{"compound": "Br₅GeNaRb₂", "space_group": "Cmc2₁, no. 36", "method": "r²SCAN+rVV10", "heat of formation [eV/atom]": -1.45}
{"compound": "S₂₈Si₄SnY₁₂", "space_group": "P1, no. 1", "method": "r2SCAN", "heat of formation [eV/atom]": -1.84}
{"compound": "Ru₂ScY", "space_group": "Fm3̄m, no. 225", "method": "r2SCAN", "heat of formation [eV/atom]": -0.40}
{"compound": "MnO₈Rh₂Te", "space_group": "P2/m, no. 10", "method": "r²SCAN+U", "heat of formation [eV/atom]": -1.26}
{"compound": "cebaite-(Ce) (Ba₃C₅Ce₂F₂O₁₅)", "method": "r²SCAN+U", "heat of formation [eV/atom]": -2.75}
{"compound": "NaGdSiS4", "space_group": "P21", "method": "r2SCAN", "heat of formation [eV/atom]": -1.55}
{"compound": "CrRb₃Se₆Y₂", "space_group": "C2/m, no. 12", "method": "r²SCAN+rVV10", "heat of formation [eV/atom]": -1.69}
{"compound": "AlHfRu₂", "space_group": "P4/mmm, no. 123", "method": "r2SCAN", "heat of formation [eV/atom]": -0.79}